Simulation summary

## SnPb3Se4 [Pm-3m]
GGA-PBE results
remark: doubtful: the cell and its end members may not have kept one structure
SnSe–PbSe mixing energy (Fm-3m endmembers as reference): 3.754 meV per atom